WSi3O8 [#71] | HSE | calculated bandgap energy 1.38 eV
RbHS [#160], (11-20) face, 7.7 Å thick layer | HSE | calculated bandgap energy 3.78 eV
FePdNi4 [#12] | OFR2 | calculated bandgap energy 0.00 eV
AgZn2GaS4 [I-42m], (100) surface, 13.7 Å film | HISS | calculated bandgap energy 2.82 eV
Y2CS [#194] | DFT-LDA | calculated bandgap energy 0.00 eV
IrPdSi2 [#26], (010) face, 18.2 Å thick layer | r²SCAN | calculated bandgap energy 0.00 eV
Ti2N2S [#36] | DFT-LDA | calculated bandgap energy 1.26 eV
Nb6Zr2VCr3 [Cmmm] | HSE | calculated bandgap energy 0.00 eV
Mg3RuRh2Sn3 [#189], (10-10) face, 6.5 Å thick layer | r²SCAN | calculated bandgap energy 0.00 eV
ordered MnAl1.5Ga1.5 [#21] | PBEsol+DMFT | calculated bandgap energy 0.00 eV
ordered PdIn0.5Ga0.5 [#194] | HSE | calculated bandgap energy 0.00 eV
Y2HfN3 [#139] | MS1 | calculated bandgap energy 0.00 eV
ScFe4P2 [#136], (100) face, 10.2 Å thick layer | HISS | calculated bandgap energy 0.00 eV
CaO2 [#15], (010) face, 7.1 Å thick layer | HISS | calculated bandgap energy 4.60 eV
Zr4CN [#109], (110) face, 10.8 Å thick layer | r²SCAN | calculated bandgap energy 0.00 eV
Sc3Hf3Ti2N8 [R-3m] | GGA-PBEsol | calculated bandgap energy 0.00 eV
LaIrSbO6 [#149], (11-20) face, 7.9 Å thick layer | HSEsol | calculated bandgap energy 0.00 eV
Au5Zn4Ge [#123] | r²SCAN | calculated bandgap energy 0.00 eV
YAgS2 [#12], (001) face, 12.2 Å thick layer | HISS+SOC | calculated bandgap energy 2.14 eV
YbOBr [P4/nmm], sheet, 2 layers | sX-LDA (remark: 4f levels left out) | calculated bandgap energy 5.45 eV
Fe2CoPt3, (010)-oriented film, thickness ≈ 11 Å, indexed as {110} in the underlying tetragonal cell, Mn substituted for the outermost Fe | HSE | calculated bandgap energy 0.00 eV
Nb2W2Mo3 [#12] | OFR2 | calculated bandgap energy 0.00 eV
NiAs-type AlP, (11-20) face, 7.2 Å thick layer | r²SCAN (remark: doubtful: the gap is so narrow that the bands may be crossed or inverted) | calculated bandgap energy 0.10 eV; vs lab value: bulk AlP (F-43m): band gap = 2.45 eV (300 K, indirect)
TlSbF6 [#12], (100) face, 15.3 Å thick layer | HSE | calculated bandgap energy 5.38 eV